First-principles data

## CoSi2 film grown by thermal ALD from sequential Co2(CO)8 and SiH3Cl exposures, in that order, on Si-terminated CoSi2(111), doses: 10 Pa for 2 s then 100 Pa for 10 s, with 5 s purges
a mean-field microkinetic model on RPBE//rev-vdW-DF2 (worse than guessing on published processes) results
remark: this model missed its lab check; growth from the precursor alone may be false; the model has no sink for the precursor's carbon, so any that stays limits growth; some by-products' volatility is assumed; unlimited, CVD-like growth from an endless supply of gas, off the film's composition
net Co growth per cycle (400 °C): 7.8 atoms/nm²
net Si growth per cycle (400 °C): 2.0 atoms/nm²

## thermal ALD of CoSi on Co/Si-terminated CoSi(100) from Co(CH2CHCH2)(CO)3, then SiH3Cl, doses: 10 Pa for 2 s then 100 Pa for 10 s, with 5 s purges
a mean-field microkinetic model on r²SCAN+rVV10//rev-vdW-DF2 (worse than guessing on published processes) results
remark: this model missed its lab check; growth from the precursor alone may be false; the model has no sink for the precursor's carbon, so any that stays limits growth; the slab's lower magnetic state isn't used; unlimited, CVD-like growth from an endless supply of gas, off the film's composition, with solid SiC favoured
net Co growth per cycle (400 °C): 0.28 atoms/nm²
net Si growth per cycle (400 °C): 0.57 atoms/nm²